Computed values

GGA-PBEsol run on rhombohedral Ni3CuAl4 (space group R-3m, #166) finished: mean atomic volume = 12 Å3/atom
GGA-PBEsol run on monoclinic Cu2InAlO4 (space group C2/m, #12), uniaxial strain ∥ [100]: -1% finished: longest Al bond length in the first coordination shell = 1.971 Å